DFT results

macedonite (PbTiO$_{3}$), Si substitutional on Ti; HSE06 (remark: this charge state isn't settled); d$_{min}$(Si–O), q = +2: 1.63 angstrom; off-center displacement of Si (charge state +2): 0.02 angstrom